Computed values

crystal, system, functional, remark, E(triplet) − E(singlet) [eV]
gaseous MoBr5⁺, "singlet, cation of: molybdenum pentabromide", r²SCAN-D4//ωB97X-D3(BJ), a ground state's spin is unsure, 0.47
gaseous NBr2⁺, "singlet, cation of: nitrogen dibromide", PBE0-D3(BJ)//ωB97X-D3(BJ), -, 0.19
gaseous Ni(acac)2, name: bis(acetylacetonato)nickel, ωB97M-V//ωB97X-D3(BJ), a ground state's spin is unsure; spin-contaminated, 0.03
gaseous PtF⁻, "singlet, anion of: platinum monofluoride", ωB97M-V//ωB97X-D3(BJ), -, 0.31
gaseous RuO2F⁻, "singlet, anion of: fluorodioxoruthenium", r²SCAN-D4//ωB97X-D3(BJ), -, 0.05
gaseous Ta(NtBu)H, name: (tert-butylimido)hydridotantalum, B2GP-PLYP-D3(BJ)//ωB97X-D3(BJ), a ground state's spin is unsure; lacks the spin-orbit correction, 0.05
gaseous HfBr3⁻, "singlet, anion of: hafnium tribromide", B2GP-PLYP-D3(BJ)//ωB97X-D3(BJ), -, 0.44
gaseous ZrCl(NH2)2⁻, "singlet, anion of: diamidochlorozirconium", ωB97M-V//ωB97X-D3(BJ), -, 0.41
gaseous OsMe3⁻, "singlet, anion of: trimethylosmium", r²SCAN-D4//ωB97X-D3(BJ), -, 0.37
gaseous ReO2Me, name: methyldioxorhenium, B2GP-PLYP-D3(BJ)//ωB97X-D3(BJ), -, 0.26
gaseous MoO(NH2)2, name: diamidooxomolybdenum, B2GP-PLYP-D3(BJ)//ωB97X-D3(BJ), a ground state's spin is unsure, 0.09
gaseous LaCl, name: lanthanum monochloride, PBE0-D3(BJ)//ωB97X-D3(BJ), a ground state's spin is unsure, 0.00
gaseous PtCp(OH), name: (cyclopentadienyl)(hydroxo)platinum, PBE0-D3(BJ)//ωB97X-D3(BJ), -, 0.39
gaseous AuBr2⁺, "singlet, rearranged, cation of: gold dibromide", B2GP-PLYP-D3(BJ)//ωB97X-D3(BJ), a ground state's spin is unsure; the ion may have a lower form, 0.14
gaseous IrHCl3⁺, "singlet, cation of: trichlorohydridoiridium", r²SCAN-D4//ωB97X-D3(BJ), -, 0.74
gaseous W(NtBu)(NMe2)⁺, "singlet, cation of: (tert-butylimido)(dimethylamido)tungsten", B2GP-PLYP-D3(BJ)//ωB97X-D3(BJ), a ground state's spin is unsure, 0.22
gaseous Ru(CO)(PF3), name: carbonyl(trifluorophosphine)ruthenium, r²SCAN-D4//ωB97X-D3(BJ), a ground state's spin is unsure, 0.14
gaseous HfHCl, name: chlorohydridohafnium, ωB97M-V//ωB97X-D3(BJ), spin-contaminated, 0.41
gaseous MoCp2(OH)⁺, "singlet, cation of: bis(cyclopentadienyl)(hydroxo)molybdenum", r²SCAN-D4//ωB97X-D3(BJ), -, 0.27
gaseous Pd(O2CH)⁺, "singlet, cation of: (formato)palladium", r²SCAN-D4//ωB97X-D3(BJ), -, 0.22
gaseous Rh(C2H4)(CO)⁺, "singlet, cation of: carbonyl(ethylene)rhodium", PBE0-D3(BJ)//ωB97X-D3(BJ), a ground state's spin is unsure, 0.24
gaseous WO2I⁻, "singlet, anion of: iododioxotungsten", ωB97M-V//ωB97X-D3(BJ), spin-contaminated, 0.20